First-principles data

| formula | functional | remark | log10 of the reverse rate constant in s⁻¹ at 300 °C, per site at unit coverages |
|---|---|---|---|
| reaction Al(C<sub>2</sub>H<sub>5</sub>)I* → Al(C<sub>2</sub>H<sub>5</sub>)* + I* on Al-terminated D023-ZrAl<sub>3</sub>(110) | harmonic transition-state theory on rev-vdW-DF2 | this method missed its lab check on barriers; no saddle was found on the path | 11.9 |